Formula  Case  Functional  Remark  Result
reaction Si2H6* → 2 SiH3* on Ni/Si-terminated NiSi(111) precovered with 6.9 Cl per nm²  1.16 nm² cell  rev-vdW-DF2  not checked against measurements  reaction energy relative to isolated adsorbed species, without coadsorbate interactions -0.57 eV
SiHOC(CH3)(CHC(CH3)(O))* → acac* + SiH* on Rh(100)  acac: acetylacetonate  RPBE//rev-vdW-DF2  not checked against measurements  reaction energy relative to isolated adsorbed species, without coadsorbate interactions -0.50 eV
Mo3Si(110) surface reaction MoOCl3* → MoOCl2* + Cl* (Si-terminated slab, 17.7 at./nm² of preadsorbed Si)  1.35 nm² cell  RPBE//rev-vdW-DF2  this method puts whole depositions too far uphill; the surface itself rearranges; an adsorbed state may be short-lived; the search may have missed a lower arrangement of the layer  reaction energy relative to isolated adsorbed species, without coadsorbate interactions -0.68 eV
reaction Si2H6* → 2 SiH3* on Si-terminated tetragonal MoSi2(112) precovered with 3.6 (Cp) per nm²  1.65 nm² cell  optB88-vdW//rev-vdW-DF2  not checked against measurements; the layer rearranges into a higher form than its reference, and a lower one may exist; the search may have missed a lower arrangement of the layer  reaction energy relative to isolated adsorbed species, without coadsorbate interactions 0.00 eV
the reaction N2H4* → NH2NH* + H* on Ir(111) precovered with 2.5 Me-amd per nm²  1.61 nm² cell, Me-amd: N,N'-dimethylacetamidinate  rev-vdW-DF2  not checked against measurements  reaction energy relative to isolated adsorbed species, without coadsorbate interactions -0.20 eV
POF3* dissociation to PF2O* + F* at the (111) surface of platinum  -  optB88-vdW//rev-vdW-DF2  not checked against measurements  reaction energy relative to isolated adsorbed species, without coadsorbate interactions 0.26 eV
reaction AlCpCl* → AlCl* + (Cp)* on Al/Cu-terminated η2-CuAl(001) (axes b < c < a)  -  RPBE//rev-vdW-DF2  this method puts whole depositions too far uphill  reaction energy relative to isolated adsorbed species, without coadsorbate interactions 0.09 eV
splitting of Hf(NH3)F* into HfF* + NH3* on the mixed hafnium/nitrogen-terminated HfN(100) surface  -  optB88-vdW//rev-vdW-DF2  this method puts whole depositions too far uphill  reaction energy relative to isolated adsorbed species, without coadsorbate interactions 0.07 eV
decomposition of adsorbed COH to adsorbed CO and adsorbed H on silicon-terminated HfSi(210) (indexed with b < c < a)  -  r²SCAN+rVV10//rev-vdW-DF2  not checked against measurements  reaction energy relative to isolated adsorbed species, without coadsorbate interactions -0.73 eV
reaction Hdmap* → dmap* + H* on Al/Cu-terminated θ-CuAl2(101)  Hdmap: 1-dimethylamino-2-propanol, dmap: 1-dimethylamino-2-propoxide  rev-vdW-DF2  not checked against measurements  reaction energy relative to isolated adsorbed species, without coadsorbate interactions -0.94 eV
bare GaP(110)  etch step (*Cl)2(*PH)GaCl → the surface without it + GaCl3(g) (GaCl3 leaving; once the site has reacted with 3 HCl), 1.25 nm² cell  ωB97M-V//r²SCAN+rVV10  not checked against measurements  reaction energy including product desorption 1.80 eV
hydroxylated α-quartz SiO2(0001) (9.7 geminal silanols/nm²)  etch step (*O)SiF3 + HCl(g) + NH3(g) → *OH + NH3(g) + SiClF3(g) (HCl breaking the last Si-O back bond, with NH3 as the proton's relay; once the site has reacted with 1 HF), 1.44 nm² cell  r²SCAN+rVV10  not checked against measurements  relative energy of the separated products (separated reactants = 0) 0.35 eV; reaction energy ΔEr (free reactants to adsorbed products, desorption excluded) -0.34 eV; ΔE_des for removal of both gas-phase products 0.69 eV
amorphous Si3N4 surface terminated with 4.3 NH2 and 4.3 NH per nm²  etch step (*N)2(*NH)Si(NH2) + HCl(g) → (*N)2SiCl(NH2)···*NH2 (HCl adding across the Si-N back bond (to *NH)), at the Si that starts bonded to N at 1.71, N at 1.71, N at 1.81 and N at 1.85 Å, 1.16 nm² cell  rev-vdW-DF2//r²SCAN+rVV10  not checked against measurements; its edge-sharing tetrahedra may be unusually reactive; one patch of a glass that a learned potential made; one site of one small amorphous model; other bonds change too; the surface is metastable, as it has a lower form  ΔE_rxn from isolated reactants to product -2.24 eV
Ge(100)-(2×1), with one H on each dimer atom  etch step F2(g) → F (on a further Ge) + F (on the site's neighbour H), with the surface's Ge-H (the named bond) parted, which frees HF (the first reaction of F2 near the Ge-H end group's bond of (*Ge)2(*GeH)GeH), 1.28 nm² cell  rev-vdW-DF2//r²SCAN+rVV10  not checked against measurements  ΔE_rxn from isolated reactants to product -4.47 eV
elementary step HCHO* → CH2* + O* on EtCp-covered Mo(110) (2.3 EtCp nm⁻²)  1.75 nm² cell  rev-vdW-DF2  not checked against measurements  reaction energy relative to isolated adsorbed species, without coadsorbate interactions -1.51 eV
slab of Si(111) whose top-layer atoms are each capped with one H  etch step (*Si)3SiH + Br(g) → (*Si)3Si• + HBr(g) (Br• taking H), 1.15 nm² cell  HSE06-D3(BJ)//r²SCAN+rVV10  not checked against measurements; the product is barely a minimum; without the halogen atom's spin-orbit coupling  reaction energy ΔEr (free reactants to adsorbed products, desorption excluded) -0.83 eV
reaction HCOOH* → HCO* + OH* on Ru(10-15) precovered with 2.4 Me-amd per nm²  1.69 nm² cell, Me-amd: N,N'-dimethylacetamidinate  r²SCAN+rVV10//rev-vdW-DF2  not checked against measurements; an adsorbed state may be short-lived  reaction energy relative to isolated adsorbed species, without coadsorbate interactions -1.40 eV
the reaction CH3* → CH2* + H* on Si-terminated NiSi2(111) precovered with 5.2 CH3 per nm²  1.15 nm² cell  r²SCAN+rVV10//rev-vdW-DF2  not checked against measurements  reaction energy relative to isolated adsorbed species, without coadsorbate interactions 0.79 eV
the reaction Ni(cyclo[CCHCHCHCH])* → Ni* + cyclo[CCHCHCHCH]* on Al-terminated Ni2Al3(10-11)  -  rev-vdW-DF2  this method puts whole depositions too far uphill  reaction energy relative to isolated adsorbed species, without coadsorbate interactions 0.49 eV
reaction H2O* → OH* + H* on Si-terminated IrSi(011) (axes b < a < c) precovered with 5.1 OH per nm²  1.57 nm² cell  RPBE//rev-vdW-DF2  not checked against measurements; the layer rearranges into a higher form than its reference, and a lower one may exist  reaction energy relative to isolated adsorbed species, without coadsorbate interactions 0.25 eV
SiH2OC(CH3)(CHC(CH3)(O))(a) → acac(a) + SiH2(a) on CoSi2 (110) with Co/Si termination  acac: acetylacetonate  optB88-vdW//rev-vdW-DF2  not checked against measurements  reaction energy relative to isolated adsorbed species, without coadsorbate interactions 0.23 eV
otherwise clean InN(10-10)  reaction SiH4(g) + NH2* → NH(SiH3)* + H2(g) (exchange with a surface group; the molecule's Si atom gives one of its own H atoms to the leaving group, and takes the surface's) at a surface In atom, a neighbouring N bears H, 1.61 nm² cell  RPBE//r²SCAN+rVV10  not checked against measurements; the surface rearranged as it relaxed  reaction energy after desorption of the gaseous product, relative to the separated reactants -0.01 eV
vitreous In2O3  reaction In-O + HBr → In-Br + H-O of one molecule with one In-O bond, at one 2.24 Å bond picked as typical, with the attacked In bonded to 6 O, and the leaving O to 4 In at angles of 90°, 110° and 167° to the bond  r²SCAN on r²SCAN+rVV10 geometries  the same calculation in r2SCAN+rVV10 missed its lab check on reaction energies; a learned potential made the glass; other bonds change too; the search is unsure in glasses with a metal; the molecule falls apart with no barrier; the energy may include a settling of the glass  ΔE_rxn (vs. free molecule + empty glass, negative = favourable) 1.92 eV
otherwise H-covered Si(001)-2×1, with its top layer of Ge  reaction SnH2* → Sn* + H2(g) (elimination from an adsorbed fragment; the group's H leaves with one of its own H atoms) bridging the two atoms of one dimer (Ge and Ge), 2.36 nm² cell  rev-vdW-DF2//r²SCAN+rVV10  not checked against measurements  reaction energy to the separated products -0.11 eV
hydrogenated amorphous silicon carbon nitride (SiCN:H) with 21 at.% H (model composition Si46N32C26H28)  reaction Si-C + HCl → Si-Cl + H-C of one molecule with one Si-C bond, at one 1.92 Å bond picked as typical, with the attacked Si bonded to 1 H, 1 N and 2 C, and the leaving C to 4 Si at angles of 97°, 111° and 119° to the bond  r²SCAN on r²SCAN+rVV10 geometries  the same calculation in r2SCAN+rVV10 missed its lab check on reaction energies; the glass is a bond-switching model; this glass's gap and easiest reactions may be those of defects; the molecule splits at another bond first  ΔE_rxn (vs. free molecule + empty glass, negative = favourable) 0.53 eV
vitreous Ta3N5  reaction Ta-N + HBr → Ta-Br + H-N of one molecule with one Ta-N bond, at one 1.93 Å bond picked for a low transition state, with the attacked Ta bonded to 6 N, and the leaving N to 2 Ta at an angle of 145° to the bond  rev-vdW-DF2 on r²SCAN+rVV10 geometries  the same calculation in r2SCAN+rVV10 missed its lab check on reaction energies; a learned potential made the glass; other bonds change too; the search is unsure in glasses with a metal; the molecule falls apart with no barrier; the attacked bond doesn't fully break  ΔE_rxn (vs. free molecule + empty glass, negative = favourable) 0.16 eV
ZrN (100) surface, no adsorbates  etch step *NH2 + *NH → *N + NH3(g) (NH3 forming from NH2 and a neighbouring NH; once the site has reacted with 3 HF), 1.36 nm² cell  rev-vdW-DF2//r²SCAN+rVV10  not checked against measurements; its electronic state is in doubt; the initial surface may have a lower form  reaction energy including product desorption 0.84 eV; ΔE to the adsorbed final state, prior to desorption -0.65 eV
vitreous Ga2O3  reaction Ga-O + HCl → Ga-Cl + H-O of one molecule with one Ga-O bond, at one 2.01 Å bond picked as typical, with the attacked Ga bonded to 6 O, and the leaving O to 3 Ga at angles of 107° and 131° to the bond  PBE0-D3(BJ) on r²SCAN+rVV10 geometries  the same calculation in r2SCAN+rVV10 missed its lab check on reaction energies; a learned potential made the glass; other bonds change too; the search is unsure in glasses with a metal; the molecule falls apart with no barrier  ΔE_rxn (vs. free molecule + empty glass, negative = favourable) 0.72 eV
the reaction SiClI* → SiCl* + I* on Sc/Si-terminated ScSi(010) (axes c < a < b)  -  RPBE//rev-vdW-DF2  not checked against measurements; a bond is so stretched that an adsorbate may be little more than its pieces  reaction energy relative to isolated adsorbed species, without coadsorbate interactions -1.40 eV
monoclinic ZrO2(-111) with a bridging hydroxyl coverage of 4.5 OH/nm²  reaction O-H* + O-ZrBr3* → (O)2ZrBr2* + HBr (later ligand exchange; following O-H* + ZrBr4 → O-ZrBr3* + HBr; the grafted Zr is bonded to two O and one OH of the surface), 1.33 nm² cell  rev-vdW-DF2//r²SCAN+rVV10  not checked against measurements; may be largely strain; the initial surface has a lower form  ΔE_rxn (separated products) 1.71 eV; energy change of reaction up to the adsorbed products 1.23 eV
otherwise H-covered cubic SiC(001)-2×1 (3C polytype)  reaction SiH2(g) → SiH2* (addition to dangling bonds; the Si atom bridges the two sites) at the two atoms of one dimer (bare Si and bare Si), 1.52 nm² cell  RPBE//r²SCAN+rVV10  not checked against measurements; a structure isn't fully relaxed  reaction energy for the lowest-energy site found, from separated reactants to product -3.13 eV
hydroxylated (110) face of rutile SnO2 with 4.7 terminal OH and 4.7 bridging OH per nm²  reaction O-Sn(NMe2)3* + OH → O-Sn(NMe2)2(OH)* + NMe2 (ligand's substitution by a radical; following O-H* + Sn(NMe2)4 → O-Sn(NMe2)3* + HNMe2; the grafted Sn is bonded to one O and one OH of the surface), 1.29 nm² cell  r²SCAN+rVV10  not checked against measurements; sensitive to the slab's thickness; the starting surface has a lower form  reaction energy after desorption of the gaseous product, relative to the separated reactants -1.64 eV